HfFeGa5 (P4/mmm), (112) surface, ending in 2 Ga over HfFeGa; r²SCAN; isotropic part of the surface stress tensor (positive for tension): 2.6 N/m
tetragonal Ga3Rh(100) slab (P42/mnm), terminated by half a layer of Ga, with 2 Ga and Rh beneath; r²SCAN; isotropic part of the surface stress tensor (positive for tension): 0.7 N/m
Cr3Co (Pm-3n), (111) surface, ending in half a plane of Cr over Co; r²SCAN; isotropic part of the surface stress tensor (positive for tension): -0.4 N/m
triclinic Ag2Te4O11(001) slab (P-1), terminated by half a layer of Te, with Ag beneath; r²SCAN; isotropic part of the surface stress tensor (positive for tension): 1.5 N/m